Calculations on a silver-on-ruthenium substitution (Ag_{Ru}) in Ru₂Al₃ intermetallic [I4/mmm, #139] (substituted fraction x = 1/10) with HSEsol yield a N(E) within ~0.4 eV of EF of 0.160 states/eV per atom. With PBEsol, we obtain for AgCu₂ intermetallic [I4/mmm, #139] a N(E) within ~0.4 eV of EF of 0.288 states/eV per atom. Calculations on a cobalt-on-gold substitution (Co_{Au}) in L12 Au₃Cu (substituted fraction x = 1/24) with HSEsol yield a N(E) within ~0.4 eV of EF of 0.239 states/eV per atom, a near-EF spin polarization of 0.21 %, a total spin magnetic moment of the cell of 2.101 μ_B and a highest spin moment of any atom of 2.109 μ_B. With PBEsol, we obtain for Ti₃Fe intermetallic [C2/m, #12] a N(E) within ~0.4 eV of EF of 1.028 states/eV per atom.